{"compound": "amorphous phase of In-Ga-Zn-O with 1:3:2 cation stoichiometry", "system": "O atom (neighbours Ga at 1.83 Å (which has 4 O), Zn at 1.89 Å (4 O), Zn at 1.91 Å (4 O); 2.87 Å from the defect) at an O vacancy (charge +1; the missing O was bonded to 2 Ga and 2 Zn; nearest metals Zn at 1.4 Å, Ga at 1.8 Å, Zn at 2.3 Å, Ga at 2.3 Å and Ga at 3.4 Å)", "method": "LAK on r2SCAN geometries", "remark": "a learned potential made the glass; this form is never the stable one in HSE06", "s-orbital spin population in the atom's PAW sphere [electrons]": 0.004, "l = 1 projected spin population in the atom's PAW augmentation sphere [electrons]": 0.061}
{"compound": "Au", "space_group": "Fm-3m", "system": "Ru on Au's site", "method": "r²SCAN", "remark": "the same calculation in PBEsol missed its lab check", "relaxation volume [Å³]": -2.3, "dE_f/dε for biaxial strain in the (111) plane, tension positive [meV/%]": 12, "strain derivative of the defect formation energy under uniaxial tension along [100] [meV/%]": 1}
{"compound": "the gas-phase dissociation Ru(C6H6)2 → Ru(C6H6) + C6H6", "method": "PBE0-D3(BJ)//ωB97X-D3(BJ)", "remark": "not checked against measurements", "bond cleavage energy at 0 K [eV]": 1.90}
{"compound": "β-Si3N4(0001) covered with NH2 (6.0 nm⁻²) and NH (6.0 nm⁻²)", "system": "band of the antisymmetric N-H stretch of weakly hydrogen-bonded NH2 bonded to Si (one mode per cell) at the reacting site after the step N-H* + SiH3(NiPr2) → N-SiH3* + HNiPr2, 1.5 nm² cell", "method": "GGA-PBEsol", "remark": "not checked against measurements; the product may have lower forms", "integrated IR absorption intensity per cell, polarised along the surface normal [km/mol]": 6.6}
{"compound": "Sc2Pt3Si2", "space_group": "Pbam", "system": "r2SCAN structure, axes c < a < b", "method": "r2SCAN + spin-orbit coupling", "Sharvin conductance per unit area through the (111) plane [×10¹⁵ S/m²]": 0.159}
{"compound": "gaseous C2H4", "method": "PBE0-D3(BJ)", "μ [D]": 0.00, "orbital energy of the HOMO, ε_HOMO [eV]": -7.92, "calculated HOMO–LUMO energy gap [eV]": 7.90, "zero-point energy, E_ZPE [kJ mol⁻¹]": 134.2, "S°(298 K) [J/(mol K)]": 219}
{"compound": "adsorbed cyclo-CCH2CH2CH(O)CHCH2CH2CH on the (111) surface of rhodium", "method": "optB88-vdW//rev-vdW-DF2", "remark": "the same calculation in rev-vdW-DF2 missed its lab check", "formation energy taking H2O(g), CH4(g) and H2(g) as reference states [eV]": 7.04}
{"compound": "Mo(110) (clean surface)", "system": "reaction [C5H14NSi]* + HfCl4 → Cl* + [C5H14NSi]HfCl3* at a full inhibitor layer of (dimethylamino)trimethylsilane (bound by SiMe3(NMe2) → SiC5H14N* + ½ H2; 2.0 per nm²), 1.54 nm² cell", "method": "rev-vdW-DF2//r2SCAN+rVV10", "remark": "not checked against measurements", "energy of the transition state with respect to the separated reactants [eV]": 0.57, "activation energy from the adsorbed state [eV]": 0.94, "energy change of reaction from isolated reactants to adsorbed products [eV]": 0.12}
{"compound": "gas-phase reaction SeCl(NHMe) → SeCl + NHMe", "method": "CCSD(T)//PBE0-D3(BJ)", "remark": "not checked against measurements", "BDE_298 [kJ mol⁻¹]": 246.1}
{"compound": "SiH3Cl(ads) → SiH3(ads) + Cl(ads) on Si-terminated IrSi(011) (axes b < a < c)", "method": "harmonic transition-state theory on RPBE//rev-vdW-DF2", "remark": "no saddle, as the path falls straight to the products; further bonds break past the saddle", "log₁₀(k_−1/s⁻¹), reverse step, per site with θ = 1 for each reacting adsorbate, T = 300 °C": -0.7, "base-10 logarithm of the reactive sticking coefficient at 300 °C": -5.8}
{"compound": "unsupported (100) nanosheet of 6 cation layers taken from the θ polymorph of Al2O3 (C2/m)", "system": "indexed on a 11.8 × 2.9 × 5.6 Å cell, 2×1 cell, with 3 H2O taken up on each face per 33 Å² cell", "method": "PBEsol on r2SCAN+rVV10 geometries", "remark": "the same calculation in r2SCAN+rVV10 missed its lab check", "E_surf (mean of both faces, relative to the crystal and free H2O at 0 K) [J/m²]": -0.42, "ΔE_ads per H2O vs. the bare slab (exothermic if negative) [eV]": -0.779}
{"compound": "third transition state in the aqueous cleavage of the Si-N bond of Si(NHSiH3)3-NH2 (a cluster model of silicon nitride) by OH⁻ with N(CH3)4⁺", "system": "3 further explicit waters, etchant at 1 mol/L, its parts already together, associative path; at this point: Si-N breaks", "method": "ωB97M-V/SMD//B3LYP-D4", "Wiberg bond order between the central Si and the leaving N": 0.21, "intrinsic atomic orbital partial charge on the central silicon atom [e]": 1.72, "IAO charge on the leaving N [e]": -0.80}
{"compound": "gas-phase dissociation SiH2(SMe) → SiH(SMe) + H", "method": "CCSD(T)//ωB97X-D3(BJ)", "remark": "not checked against measurements", "bond cleavage energy at 0 K [eV]": 2.21}
{"compound": "loss of one H atom from adsorbed CH3CHCH to the Al/Ni-terminated NiAl(110) surface, leaving CH2CHCH* and H*", "method": "harmonic transition-state theory on optB88-vdW//rev-vdW-DF2", "remark": "the same calculation in rev-vdW-DF2 missed its lab check on barriers", "base-10 logarithm of the forward reaction rate constant in s⁻¹ at 200 °C": -0.6, "base-10 logarithm of the forward reaction rate constant in s⁻¹ at 300 °C": 1.7, "base-10 logarithm of the forward reaction rate constant in s⁻¹ at 400 °C": 3.3, "log₁₀(k_−1/s⁻¹), reverse step, per site with θ = 1 for each reacting adsorbate, T = 300 °C": 4.1}
{"compound": "cubic In2O3", "system": "F-on-O substitution (FO)", "method": "r²SCAN", "minimum F–In interatomic distance in charge state +1 [Å]": 2.24, "displacement of F from the lattice site in charge state +1 [Å]": 0.09}
{"compound": "reaction of Si(NH2)3-NH2 (SiN cluster model) with liquid water to break the Si-N bond", "system": "3 further explicit waters, in pure water, an alternative to the lowest path found, associative path", "method": "PBE0-D3(BJ)/SMD//B3LYP-D4", "remark": "this method missed its lab check; ωB97M-V's Si-N barriers are far below those from measured etch rates", "free energy of activation ΔG_act (25 °C, max. rise from reactants or any prior minimum) [kJ mol⁻¹]": 71.1}
{"compound": "entrance-channel complex of the gas-phase SiH(CH3)3 + O → SiH(CH2)(CH3)2 + OH abstraction", "system": "triplet", "method": "r2SCAN-D4//ωB97X-D3(BJ)", "remark": "not checked against measurements", "enthalpy relative to the separated reactants at 298 K [kJ mol⁻¹]": -14.9}
{"compound": "gas-phase reaction Ti(CH3)2Cp2 → Ti(CH2)Cp2 + CH4", "method": "ωB97M-V//PBE0-D3(BJ)", "remark": "this method missed its lab check on main-group barriers; unsure, as CCSD(T) disagrees", "transition-state enthalpy relative to reactants at 298 K, one step [kJ mol⁻¹]": 140.8}
{"compound": "rock-salt AlN co-doped with 16.7 at.% Ca and 16.7 at.% Ti (cation basis)", "system": "stress-free, one quasi-random Al32Ca8Ti8N48 cell", "method": "HSE06 on r2SCAN+rVV10 geometries", "remark": "not checked against measurements", "valence band edge relative to the wurtzite VBM, with levels aligned at the anions [eV]": 0.13, "ΔEc relative to wurtzite (anion-aligned) [eV]": -0.20}
{"compound": "aqueous [MoOCl2(OH)2(H2O)]⁻ ion", "system": "distorted octahedral, doublet", "method": "B3LYP-D4/C-PCM with no outer waters", "Mo–Cl bond length [Å]": 2.454, "molybdenum–oxo bond distance [Å]": 1.685, "shortest molybdenum–hydroxide bond length [Å]": 1.951, "d_max(Mo–OH) [Å]": 1.959, "d(Mo–OH2) [Å]": 2.500}
{"compound": "amorphous-phase TiO2", "system": "one H2O molecule", "method": "transition-state theory on PBE0-D3(BJ) on r2SCAN+rVV10 geometries", "remark": "not checked against measurements; a learned potential made the glass; for the intact gas, which may also react with the glass; uncertain by an order of magnitude or more; a real film may be far more permeable; in some cells the gas reacts beyond the saddle, or a lower path may be missing, or the gas only turns or shifts at the saddle", "log10 of the permeation coefficient in mol/(m·s·Pa) (low-pressure limit, 200 °C, median of 5 cells)": -33.0, "log10 of the permeation coefficient in mol/(m·s·Pa) (low-pressure limit, 400 °C, median of 5 cells)": -28.1}
{"compound": "amorphous InGaZnO4 surface bearing 6.9 OH groups per nm²", "system": "reaction O-H* + SiMe3(NMe2) → O-SiMe3* + HNMe2 (SiMe3(NMe2) = (dimethylamino)trimethylsilane), 1.16 nm² cell, gas at 10 Pa", "method": "transition-state theory on rev-vdW-DF2//r2SCAN+rVV10", "remark": "this method missed its lab check on sticking probabilities; one patch of a glass that a learned potential made; the slab has a lower form", "Arrhenius activation energy of the reaction from the adsorbed state at 250 °C [eV]": 0.67, "log10 of the rate constant from the adsorbed state in s⁻¹ at 250 °C": 6.1, "decadic logarithm of the reverse reaction rate constant, k in s⁻¹, at 250 °C": -0.2, "log10 of the fraction of impinging molecules that react at 250 °C": -5.5}
{"compound": "Al4Ca", "space_group": "I4/mmm", "system": "vacancy on the Al sublattice (VAl)", "method": "GGA-PBEsol", "remark": "the same calculation in r2SCAN missed its lab check on diffusion in compounds", "effective formation energy at 300 °C and exact stoichiometry [eV]": 0.50}
{"compound": "adsorbate-free W(100)", "system": "one impact of a neutral 15 eV He atom, incident along the normal, on a line that passes 1.87 Å from W at the top and 0.60 Å from W 1.5 Å below the top, slab at 0 K", "method": "r2SCAN molecular dynamics", "remark": "not checked against measurements; the error in the total energy is over a tenth of the energy lost; one trajectory, not a mean", "kinetic energy of the reflected helium atom [eV]": 13.87, "reflected He energy as a percentage of its incident energy [%]": 92.4}